zinc-blende InSb (F-43m), Gd on In's site, with the pure elements as reservoirs | HSE (remark: an unsure finite-size correction; the guest's 4f shell is frozen; not checked against measurements) | formation energy (E_F = E_g/2) -0.58 eV | stable charge state q at midgap E_F 0.00 e | formation energy (charge 0, Fermi level at VBM) -0.58 eV